DFT results

PBEsol on HSE06 bands with spin–orbit coupling gives trigonal CdMgS₃Zn in P3m1 an in-plane (ab) hole mobility at 300 K of 22.59 cm²/Vs, a hole mobility μh along [001] at 300 K of 1.626 cm²/Vs, an in-plane averaged hole mobility μh (strained plane, T = 300 K) of 22.59 cm²/Vs and a hole mobility perpendicular to the strained plane at 300 K of 1.626 cm²/Vs.